| Formula | Symmetry | Case | Theory | Remark | Mean energy to give off all its Te as a solid [eV per Te atom] |
|---|---|---|---|---|---|
| Al7Cr3Te14 | P-3 | species: Te, start: crystal | r²SCAN+rVV10 | the crystal is unstable | 0.66 |